Computed values

| compound | system | theory | remark | work function φ [eV] |
|---|---|---|---|---|
| Sn₂WCrS₈ | two-dimensional structure | optB86b-vdW | doubtful | 3.87 |
| Ta2PdS6 | sheet, +0.8% biaxial strain in its plane | GGA-PBE | - | 5.48 |
| TiSnSe₄ | two-dimensional structure, +3.2% biaxial strain in its plane | GGA-PBEsol | - | 5.98 |
| NbO₂ | two-dimensional structure | rSCAN | - | 7.23 |
| MnFeSSe | two-dimensional structure, -1.2% uniaxial strain in its plane, at right angles to a shortest lattice vector | LDA | doubtful | 4.66 |
| ZrMoP2Cl2 | sheet | LDA | doubtful | 5.27 |
| TaSe₂ | two-dimensional structure | PBE+rVV10L | - | 5.41 |
| VO2 | sheet | GGA-PBE | - | 7.91 |
| NbS₂ | two-dimensional structure | GGA-PBE | - | 6.06 |
| Nb₂Se₃Te | two-dimensional structure, +1% biaxial strain in its plane | GGA-PBE | doubtful | 5.43 |
| TiSe₂ | two-dimensional structure, -1.2% biaxial strain in its plane | PW91 | - | 5.38 |
| GeSc₂SeTe₃ | two-dimensional structure | rev-vdW-DF2 | doubtful | 4.99 |
| C | two-dimensional structure, +0.5% biaxial strain in its plane | r²SCAN | - | 4.30 |
| ReTe₂ | two-dimensional structure | GGA-PBE | - | 3.74 |
| TiSSe | two-dimensional structure | HSE | doubtful: this k-mesh is coarse for a metal | 5.29 |
| MnPS₃ | two-dimensional structure | GGA-PBEsol | not the ground state | 5.15 |